DFT results

GaSiPS (P3m1) | r2SCAN+rVV10 | Ga-projected ⟨ωph⟩: 179 cm⁻¹ | Si-projected ⟨ωph⟩: 346 cm⁻¹ | P-projected ⟨ωph⟩: 293 cm⁻¹ | S-projected ⟨ωph⟩: 272 cm⁻¹
SnCrGeO₆ (P4₂nm) | r2SCAN+U and HSE06 | longitudinal e_max: 1.04 C/m² | maximum longitudinal piezoelectric strain coefficient: 14.7 pC/N | largest shear piezoelectric strain coefficient: 38.3 pC/N | unsigned hydrostatic piezo coefficient dh: 0.2 pC/N | piezoelectric voltage constant g33 maximized over crystal orientation: 61.0 mV m/N | (k_t²)_max: 1.7 %
AlGaSb₂ (I4̄2d) | r2SCAN | VBM shift per unit temperature at 300 K excluding lattice expansion: 0.14 meV/K | zero-point renormalization of the valence band maximum at fixed lattice parameters: 18 meV | electron–phonon renormalisation of the valence band maximum at 300 K with fixed lattice parameters: 49 meV
Ag₃P₁₁ (Cm), holes | r2SCAN + spin-orbit coupling (remark: The undoped crystal's own electrons and holes change the coefficient by 10 μV/K or more up to 10¹⁸ per cm³ at 900 K, and the second set's often at heavier doping and lower temperature too. Those values hang on the gap, and on giving electrons and holes the same relaxation time. r2SCAN usually makes a gap too narrow. HSE06 gives these bands a gap of 1.44 eV) | thermopower at 300 K for a doping level of 1e+18 cm⁻³: 377 μV/K | thermopower at 300 K for a doping level of 1e+19 cm⁻³: 190 μV/K | thermopower at 300 K for a doping level of 1e+20 cm⁻³: 59 μV/K | thermopower at 300 K for a doping level of 1e+21 cm⁻³: 29 μV/K
alpha-W₂HoKO₈, for T = 300 K | r2SCAN | frequency ω at which the normalized cumulative κL of 100 nm grains reaches 50%: 64 cm⁻¹ | frequency ω at which the normalized cumulative κL of 100 nm grains reaches 90%: 350 cm⁻¹
CaSrAs₂ (P6̄2m) | r2SCAN+rVV10 and r2SCAN | longitudinal e_max: 0.11 C/m² | maximum longitudinal piezoelectric strain coefficient: 2.1 pC/N | largest shear piezoelectric strain coefficient: 4.3 pC/N | unsigned hydrostatic piezo coefficient dh: 0.0 pC/N | piezoelectric voltage constant g33 maximized over crystal orientation: 25.0 mV m/N | (k_t²)_max: 0.2 %
TaCu₂AgSe₄ (P4̄2m) | r2SCAN and r2SCAN+rVV10 (remark: signs depend on the cell's orientation) | r41 Pockels coefficient: 0.41 pm/V | r63 Pockels coefficient: 0.38 pm/V
CuAgPO₄ (I4̄) | r2SCAN | r.m.s. amplitude of thermal vibration of O along the c-axis at T = 298 K: 0.132 angstrom | u_rms of O perpendicular to c at 298 K: 0.095 angstrom
CuBiO₃ (Pnma), for T = 600 K | r2SCAN | κph: 2.4 W/(m·K) | phonon thermal conductivity of the isotopically pure crystal: 2.4 W/(m·K) | lattice contribution to the thermal conductivity with 100 nm grains: 1.9 W/(m·K) | lattice component of thermal diffusivity: 0.89 mm²/s | constant-volume heat capacity: 2.67 MJ/(m³ K) | heat-capacity-weighted mean anharmonic linewidth relative to frequency (%): 4.1
YO₄N (Pcca), for T = 300 K | r2SCAN+rVV10 | 50% quantile of the κL-weighted phonon frequency distribution: 95 cm⁻¹ | 90% quantile of the κL-weighted phonon frequency distribution: 471 cm⁻¹
ZnSnP2 (P-4m2), electrons | r2SCAN + spin-orbit coupling (remark: The undoped crystal's own electrons and holes change the coefficient by 10 μV/K or more up to 10¹⁸ per cm³ at 900 K, and the second set's often at heavier doping and lower temperature too. Those values hang on the gap, and on giving electrons and holes the same relaxation time. r2SCAN usually makes a gap too narrow. HSE06 gives these bands a gap of 1.27 eV) | thermopower at 300 K for a doping level of 1e+18 cm⁻³: -349 μV/K | thermopower at 300 K for a doping level of 1e+19 cm⁻³: -169 μV/K | thermopower at 300 K for a doping level of 1e+20 cm⁻³: -55 μV/K
tetragonal AgO | r2SCAN (remark: without LO-TO splitting) | highest optical phonon frequency at Γ: 552 cm⁻¹